{"compound": "trigonal In2CuAu3Sn3(11-20) surface", "space_group": "P3m1", "system": "9.2 Å thick layer", "method": "HSE06", "work function [eV]": 4.35}
{"compound": "tetragonal LaMnFeSi2(100) surface", "space_group": "I-4m2", "system": "5.9 Å thick layer", "method": "HSE06", "work function [eV]": 3.71}
{"compound": "orthorhombic Ni3Cu2Ga(100) surface", "space_group": "Cmmm", "system": "11.0 Å thick layer", "method": "BEEF-vdW", "work function [eV]": 4.94}
{"compound": "BaAuGe", "system": "slab model of the (11-20) surface, around 9 Å in thickness, indices relative to the ordered structure's axes, outermost Ba exchanged for Ca", "method": "PBEsol", "work function [eV]": 3.88}
{"compound": "tetragonal LaIrPtSi2(100) surface", "space_group": "P4/nmm", "system": "4.2 Å thick layer", "method": "N12-SX", "work function [eV]": 3.85}
{"compound": "trigonal RhPd(10-10) surface", "space_group": "P-3m1", "system": "9.4 Å thick layer", "method": "r2SCAN+SOC", "work function [eV]": 5.07}
{"compound": "rhombohedral Sc4PtAu2Zn(11-20) surface", "space_group": "R-3m", "system": "11.7 Å thick layer", "method": "r2SCAN+SOC", "work function [eV]": 3.74}
{"compound": "hexagonal IrAl6Si2(10-10) surface", "space_group": "P-62m", "system": "17.3 Å thick layer", "method": "r2SCAN+SOC", "work function [eV]": 3.79}
{"compound": "tetragonal CaScPt2Al(100) surface", "space_group": "I-4m2", "system": "8.3 Å thick layer", "method": "rev-vdW-DF2", "work function [eV]": 3.48}
{"compound": "Ti3Nb2Ru5", "space_group": "P4/mmm", "system": "(110) surface, 4.3 Å film", "method": "LDA", "work function [eV]": 4.22}
{"compound": "Mn2CoSn", "space_group": "F-43m", "system": "(110) surface, 6.3 Å film", "method": "HSE06", "remark": "doubtful", "work function [eV]": 4.07}
{"compound": "monoclinic Hf3S4Te2", "space_group": "C2/m", "system": "two-dimensional (2D) nanosheet, 1-layer", "method": "r2SCAN+SOC", "work function [eV]": 4.97}